Y6Mn3Ni7Ga2 (space group C2/m) was studied in r2SCAN meta-GGA, where its E_f equals -0.34 eV/atom. triclinic MnCu4C2S2 (space group P1, triclinic) was studied in r²SCAN+rVV10, where its E_f equals -0.26 eV/atom. Within r²SCAN+rVV10, tetragonal ZnGaAlSe4 (space group I-4, tetragonal) is found to have an E_f of -0.87 eV/atom. orthorhombic FePdSi (space group Pnma, orthorhombic) (NSP calculation) was studied in r2SCAN meta-GGA, where its E_f equals -0.16 eV/atom.